Formula, Symmetry, Method, Remark, Result
In3Al2AsSb4, No. 5, r²SCAN+SOC, -, orientationally averaged effective hole mass (harmonic average) 0.093 m_e
Cs2AgAuCl2F4, No. 69, SevenNet-l3i5+D3(BJ) (machine-learned potential), doubtful: the cell and its end members may not have kept one structure, "E_mix (ref. Cs2AgAuF6 and Cs2AgAuCl6, both I4/mmm) 32.07 meV/atom"